r²SCAN+rVV10 run on tetragonal Ti₅Se₄(110) on top of cubic CdS(110) finished: shortest interfacial contact distance = 2.48 Å, interfacial dipole shift = -0.87 eV
r²SCAN+rVV10 run on P-3m1 ZrTe2(0001) on Fd-3m LaNi2(111) finished: shortest interfacial contact distance = 2.44 Å, CPD = 1.55 eV